Simulation summary

compound & symmetry & system & functional & remark & result \\
\hline
(10-10) face of AlN whose topmost Al atoms each carry one NH$_2$ and whose topmost N atoms each carry one H & - & band of the umbrella of CH3 bonded to C (mixed with the wag of CH2 bonded to C and N; 4 modes per cell) at the reacting site after the step N-H* + Hf(NEtMe)4 → N-Hf(NEtMe)3* + HNEtMe, 0.9 nm² cell & DFT (PBEsol) & not checked against measurements; the product may have lower forms; rough, from few k-points & infrared intensity per cell, sum of the two in-plane polarizations 110 km/mol \\
gaseous tetrafluoroethylene (C2F4) & - & F atom (bonded to C; one of 4 alike), isolated molecule & r²SCAN ΔSCF on r²SCAN+rVV10 geometries & - & F 1s core-electron binding energy (CEBE) relative to vacuum after calibration to a single measured line 694.88 eV; F 1s core-electron binding energy shift (ΔCEBE) relative to F bound to H in an isolated HF molecule 0.57 eV; ΔBE_initial(F 1s) vs. F bonded to H in HF(g) 1.92 eV; screening contribution to the F 1s binding energy shift with respect to F bound to H in gaseous HF -1.35 eV \\
hcp-Ru STGB (11-21)[1-100] with B solute & - & most stable site, one solute atom per 0.84 nm² & r2SCAN meta-GGA & - & shortest B-Ru distance from the solute 1.95 Å; Bader charge of the B solute -0.04 e; atomic volume of the B solute (Voronoi) 8.8 Å³ \\
bare Mo(110) & - & bis(ethylcyclopentadienyl)ruthenium adsorbed on a full inhibitor layer of aniline (bound by aniline → C6H6N* + ½ H2; 2.6 per nm²), less one molecule per cell,, 1.54 nm² cell, gas at 10 Pa & transition-state theory on rev-vdW-DF2//r²SCAN+rVV10 & not checked against measurements; with estimated vibrations & log10(equilibrium coverage) of the molecularly adsorbed species at 250 °C, as a fraction of sites and with reactions neglected -4.8 \\
In3AlAs4 & P-43m & Si on In's site, an ordered alloy & DD-RSH-CAM & this method missed its lab check & most positive thermodynamically stable charge state 1 e; lowest stable net charge 0.00 e \\
single gas-phase pair of neutral Ta and Re atoms & - & lowest electronic state found, head-on collision, by centre-of-mass energy & scalar-relativistic PBE0 & not checked against measurements & r$_{min}$(E = 300 eV) 0.975 Å; r$_{min}$(E = 1000 eV) 0.755 Å; r$_{min}$(E = 3000 eV) 0.576 Å \\
electron-impact polar dissociation of Ag(CO) gas to Ag⁻ + CO⁺ & - & - & ωB97M-V//ωB97X-D3(BJ) & not checked against measurements; unsure, as CCSD(T) disagrees & 0 K thermochemical limit for the reaction 13.16 eV \\
unmodified (001) face of monoclinic-phase HfO$_2$ & - & etch step *Hf + *OH + HBr(g) → *Hf-Br + H2O(g) (HBr turning OH into H2O; once the site has reacted with 1 HBr), 1.06 nm² cell & r²SCAN+rVV10 & the reference surface relaxed to a lower form; the surface is metastable, as it has a lower form & zero-point energy correction to the pre-reaction adsorption energy 0.05 eV; ZPE correction to the reaction energy (separated reactants → separated products) 0.05 eV \\
amorphous SiO$_2$ surface bearing 4.1 OH groups per nm² & - & reaction O-H* + Ta(NMe2)5 → O-Ta(NMe2)4* + HNMe2 (Ta(NMe2)5 = pentakis(dimethylamido)tantalum) at a full inhibitor layer of bis(dimethylamino)dimethylsilane (bound by SiMe2(NMe2)2 + H* → SiC4H12N* + C2H7N; 2.1 per nm²), less one molecule per cell,, 1.45 nm² cell, gas at 10 Pa & transition-state theory on HSE06-D3(BJ)//r²SCAN+rVV10 & not checked against measurements; one patch of a glass that a learned potential made; the reference layer relaxed to a lower form; the slab has a lower form; with estimated vibrations & activation energy of the reaction from the adsorbed state, from the local Arrhenius slope at 250 °C 0.44 eV; log k (base 10, k in s⁻¹) for the surface reaction from the adsorbed state at 250 °C 10.1; common logarithm of the rate coefficient for the reverse process (per second) at 250 °C 11.8; log10 of the reaction probability per surface collision at 250 °C -1.3 \\
electron-attachment-induced fragmentation of vapor-phase ZrH$_2$Cl$_2$ into ZrHCl$_2$⁻ and neutral H & - & - & PBE0-D3(BJ)//ωB97X-D3(BJ) & not checked against measurements; a ground state's spin is unsure & 0 K thermochemical limit for the reaction 1.54 eV \\
GaAl$_7$N$_8$ & Cm & Zr$_{Ga}$, an ordered alloy & DD-RSH-CAM & a lower state may be missing; this method missed its lab check on levels & zero-phonon line for hole capture in charge state 0 5.14 eV; Franck–Condon shift for hole capture at charge 0 0.81 eV; avg. phonon energy (h⁺ capture at q = 0) 80 meV; lower bound on the Huang–Rhys factor S for hole capture in charge state 0 10.2; ΔE$_b$ (classical, nonradiative hole capture, q = 0) 5.74 eV; PL band maximum ħω_max for radiative capture of a VBM hole in charge state 0 4.33 eV \\
the gas-phase dissociative electron attachment e⁻ + SiF2I → SiFI⁻ + F & - & - & PBE0-D3(BJ)//ωB97X-D3(BJ) & not checked against measurements & 0 K thermochemical limit for the reaction 3.38 eV \\